Calculated properties

Within SOGGA, PtCdAg3 in Cm (remark: doubtful: it includes the strain energy of another functional's geometry) is found to have a mixing energy relative to PtAg4 and PtCd4 in the I4/m structure of -46.41 meV per atom. PtCd3Ag in Cm was studied in WC (remark: doubtful: it includes the strain energy of another functional's geometry), where its mixing energy relative to PtAg4 and PtCd4 in the I4/m structure equals -56.04 meV per atom.